First-principles data

compound & system & method & mean Z* of Ta [e] & mean Z* of Hf [e] & mean Z* of O [e] & mean Z* of N [e] \\
\hline
Ta,N-codoped monoclinic HfO$_{2}$ (P21/c) with Ta on 12.5% of cation sites and N on 6.25% of anion sites & 0 GPa, Hf$_{28}$Ta$_{4}$O$_{60}$N$_{4}$ quasirandom supercell, single configuration & r2SCAN+rVV10 & 6.03 & 5.19 & -2.61 & -3.16 \\